{"compound": "hydroxylated hexagonal La2O3(0001), with 10.0 OH per nm²", "system": "reaction O-H* + MoO2Cl2 → O-MoO2Cl* + HCl (first ligand exchange), 1.20 nm² cell", "method": "ωB97M-V//r2SCAN+rVV10", "remark": "not checked against measurements; a more strongly bound state lies off this path; other bonds change too", "E_ads before reaction (negative = bound) [eV]": -2.80}
{"compound": "elementary step MoO(N(CH3)2)* → Mo(N(CH3)2)* + O* over Mo(321)", "method": "RPBE//rev-vdW-DF2", "forward barrier Ea,fwd, referenced to the adsorbed reactant [eV]": 0.52}
{"compound": "monoclinic HfO2", "space_group": "P21/c", "system": "F on O's site next to interstitial H, on the O site with 3 Hf neighbours at a mean 2.08 Å, net spin 1 μB at charge +1 and 0 μB at charge 0, in a metastable form at charge 0", "method": "HISS", "remark": "one charge is never the lowest (negative U); a lower electronic state was found; such values missed their lab check", "E_opt (vertical), electron photoionization to the conduction band from charge 0 [eV]": 1.26}
{"compound": "the gas-phase reaction Mo(OEt)4 → Mo(OEt)3 + OEt", "method": "r2SCAN-D4//PBE0-D3(BJ)", "remark": "not checked against measurements", "BDE_298 [kJ/mol]": 310.9}
{"compound": "reaction AsF2Cl(g) + e⁻ → AsFCl⁺(g) + F(g) + 2e⁻", "method": "CCSD(T)//ωB97X-D3(BJ)", "remark": "not checked against measurements", "thermochemical threshold at 0 K [eV]": 13.58}
{"compound": "gallium mononitride (GaN)", "system": "arsenic–hydrogen defect pair (As_N–H_i), total magnetization (μB): 1 for q = 0, 0 for q = -1, metastable minimum for q = 0", "method": "DD-r2SCAN", "remark": "one charge is never the lowest (negative U); such barriers missed their lab check, and real ones can be far lower", "classical activation energy for electron capture at charge 0, from the CC diagram [eV]": 0.14, "Marcus activation energy for electron capture by the defect in charge state 0 [eV]": 0.36}
{"compound": "low-density a-InGaZnO4 model with ρ = 5.53 g·cm⁻³", "system": "In atom (bonded to 4 O; 3.78 Å from the defect) at interstitial H (charge -1; as a hydroxyl; nearest metals Zn at 2.5 Å, Zn at 2.5 Å, Zn at 2.7 Å, Zn at 3.2 Å and Zn at 3.6 Å)", "method": "r2SCAN meta-GGA", "remark": "such values missed their lab check, which had only other elements; a learned potential made the glass; it may ionize in a larger cell; metals trap two of the electrons, and in HSE06 such forms are almost never as stable as charge +1; includes a lasting rearrangement of the glass", "¹¹⁵In NQCC (C_Q) [MHz]": -198, "quadrupolar asymmetry parameter ηQ": 0.39}
{"compound": "freestanding (112)-oriented tetragonal Hf0.5Zr0.5O2 (P42/nmc) thin film with a thickness of 8 cation layers", "system": "indices defined for lattice constants 3.6, 3.6, 5.2 Å, hafnium and zirconium occupying alternate planes, double-sided adsorption with 3 HCl per side in a 37 Å² cell", "method": "r2SCAN+rVV10", "remark": "not checked against measurements; it may have no barrier to the lower form; only metastable", "bond length averaged over cation layer 1 as counted from each of the two surfaces [angstrom]": 2.253, "bond length averaged over cation layer 2 as counted from each of the two surfaces [angstrom]": 2.130, "bond length averaged over cation layer 3 as counted from each of the two surfaces [angstrom]": 2.181, "bond length averaged over cation layer 4 as counted from each of the two surfaces [angstrom]": 2.146}